First-principles data

reduced-density amorphous InGaZnO4 (ρ = 5.24 g cm⁻³), O atom (bonded to 1 In and 2 Zn; 2.64 Å from the defect) at interstitial H (charge +1; as a hydroxyl; nearest metals Zn at 2.4 Å, Zn at 2.5 Å, In at 2.7 Å, Ga at 3.5 Å and In at 3.6 Å) | r2SCAN (remark: not checked against measurements; a learned potential made the glass; without the cell's charged background, about 0.2 eV higher per unit of positive charge; with the core hole its sign may differ) | initial-state O 1s core-level shift (CLS) from the mean O binding energy in the defect-free film: -0.69 eV | O 1s BE shift (initial state only, same atom, defective minus pristine): 0.25 eV